Computed values

Formula & Case & Functional & Remark & Principal ⁷⁵As hyperfine value (smallest in size) [MHz] & Principal ⁷⁵As hyperfine value (middle in size) [MHz] & Principal ⁷⁵As hyperfine value (largest in size) [MHz] \\
\hline
ZB GaAs & H_i-As_Ga associate, charge 0, spin 1/2, about C3v symmetry, nucleus: As with 3 Ga at 2.43 Å, 4.06 Å from the atom with the most spin & HSE06 & this charge is never the stable one; the isotropic part lacks core polarization; in a test radical the isotropic part was over 25% off the all-electron value & 96.3 & 96.3 & 154 \\
4H-SiC & vanadium incorporated on the Si sublattice adjacent to As incorporated on the Si sublattice, 4H polytype, charge +1, spin 1/2, on the hexagonal site of Si and the quasi-cubic site of Si, about Cs symmetry, nucleus: As with 4 C at 1.91 to 1.93 Å, part of the defect, 3.17 Å from the atom with the most spin & HSE06 & the isotropic part lacks core polarization; in a test radical the isotropic part was over 25% off the all-electron value & 115 & 116 & 136 \\